Crystal  Case  Method  Remark  ¹⁷O quadrupole coupling C_Q (eQV_zz/h) [MHz]  Asymmetry parameter of the nuclear quadrupole interaction
a-InGaZnO₄ at a low density of 5.24 g/cm³  O atom (bonded to 2 In and 2 Zn; to 2 In and 1 Zn without the defect; 3.57 Å from the defect) at an O vacancy (charge +2; the missing O was bonded to 1 In, 1 Ga and 1 Zn; nearest metals Ga at 2.1 Å, In at 2.4 Å, Zn at 2.4 Å, Zn at 2.8 Å and In at 3.2 Å)  DFT (r2SCAN)  such values missed their lab check; a learned potential made the glass  3.38  0.83